Computed values

Hf2Nb2CN2 in Imm2, orthorhombic / PET-MAD-S 1.6 (machine-learned potential) / heat of formation: -1.24 eV/atom
TaNb2Mo3 in Amm2, orthorhombic / DFT (PBEsol) (remark: without LO-TO splitting) / highest optical phonon frequency at Γ: 256 cm-1
AlN in F-43m, Mn substituting for Al, 1 in 27 / hybrid DFT (HSE06) / total spin moment m_s of the cell: 4 μ_B / maximum local spin moment: 3.728 μ_B
LaY4P5 in Immm, orthorhombic / DFT (r2SCAN) / heat of formation: -1.86 eV/atom
Co2Pd3Ni4 in C2/m, monoclinic / PET-OMat-S (machine-learned potential) / heat of formation: 0.03 eV/atom
B2 ruthenium monoaluminide, Al-site Be (Be_Al), doped with 12.5% beryllium / PBEsol+DMFT / largest paramagnetic-state d-shell local moment at long times: 0.151 μ_B / largest instantaneous d-shell magnetic moment: 1.417 μ_B
Nb2CSe2, C-site Si (Si_C) in a sheet, substitution level 1/9 / hybrid DFT (HSE06) (remark: doubtful: the cells may differ in a second way, such as a distortion that only some of them made, so their differences needn't come from the stated change) / work function: 5.16 eV
Nb3W5Mo8 in Cmmm, orthorhombic / SevenNet-l3i5 (machine-learned potential) / heat of formation: -0.08 eV/atom